According to PET-OMat-S (machine-learned potential), CuPtAgAl in F-43m, #216 has a lowest optical phonon at the zone centre (negative if imaginary) of 126.6 cm⁻¹.